| Compound | Case | Functional | Remark | Result |
|---|---|---|---|---|
| Y at the Σ17 (530)[001] symmetric tilt grain boundary in bcc Mo | one solute atom per 0.87 nm² | RPBE | the same calculation in r2SCAN missed its lab check | lowest segregation energy, referenced to a substitutional site in bulk Mo (negative values favour segregation) -1.31 eV |
| P42/nmc tetragonal HfO2 containing 3.12% scandium and 3.12% vanadium on the metal sites | cell and ions relaxed to zero stress, single Hf30ScVO64 SQS cell | LDA | the same calculation in r2SCAN+rVV10 missed its lab check | relative energy with respect to the ferroelectric Pca2_1 phase 38.1 meV per formula unit |